Computed values

short-circuited SrRuO₃/BaTiO₃/SrRuO₃ (001) capacitor with a tetragonal P4mm film and SrO-terminated electrodes, 17 cation layers, TiO₂-terminated, -2.2% biaxial strain, cubic perovskite SrRuO₃ strained to match the film, abrupt interfaces, single domain; PBEsol on r2SCAN+rVV10 geometries (remark: the same calculation in r2SCAN+rVV10 missed its lab check; sensitive to spin; a band edge is near the Fermi level in r2SCAN+rVV10, so carriers may spill into the film; includes any change in the interface's bonding); change in the electron barrier on polarization switching (pointing away from the electrode minus toward it): 1.14 eV
(0001)-oriented wurtzite Al₀.₆₇Sc₀.₃₃N between short-circuited titanium-terminated TiN(111) electrodes, single-domain film of 12 cation layers, zigzag-chain ordering of the minority cation, abrupt interfaces, rocksalt TiN coherently strained to the film; RPBE on r2SCAN+rVV10 geometries (remark: the same calculation in r2SCAN+rVV10 missed its lab check; the electrode is strained by up to 5.6%; includes any change in the interface's bonding); change in the electron barrier on polarization switching (pointing away from the electrode minus toward it): -0.99 eV
(111)-oriented polar orthorhombic Hf₀.₅Zr₀.₅O₂ (space group Pca2_1) between short-circuited (0001)-oriented ruthenium electrodes, 6 cation planes thick, ordered alloy, hcp Ru strained to fit the film, abrupt single-domain model, polarization counted from cubic fluorite, with 1/2 O removed and 1/2 F added for each outermost cation at its top interface, at the top electrode; r2SCAN+rVV10 (remark: this method missed its lab check; includes any change in the interface's bonding); change in the electron barrier on polarization switching (pointing away from the electrode minus toward it): -0.29 eV; change in the electron barrier on polarization switching (pointing away from the electrode minus toward it, scaled to a thick film): -0.26 eV; effective screening length: -0.036 Å
Pt(001)/P4mm-PbTiO₃(001)/Pt(001) junction in short circuit, 17 cation planes thick, ending in PbO, fcc Pt strained to fit the film, abrupt single-domain model, with Sr in place of all the outermost cations at its top interface, at the top electrode; RPBE on r2SCAN+rVV10 geometries (remark: the same calculation in r2SCAN+rVV10 missed its lab check; carriers spilled into the film in r2SCAN+rVV10, so barriers and fields reflect a pinned band edge, not the interface; includes any change in the interface's bonding); change in the electron barrier on polarization switching (pointing away from the electrode minus toward it): 1.68 eV
(0001)-oriented wurtzite Al₀.₆₇Sc₀.₃₃N between shorted (111)-oriented platinum electrodes, 8 cation planes thick, ordered alloy with zigzag chains of the rarer cation, fcc Pt strained to fit the film, abrupt single-domain model, with 1/3 N added for each outermost cation at its top interface, at the top electrode; PBEsol on r2SCAN+rVV10 geometries (remark: the same calculation in r2SCAN+rVV10 missed its lab check; includes any change in the interface's bonding); change in the electron barrier on polarization switching (pointing away from the electrode minus toward it): 0.05 eV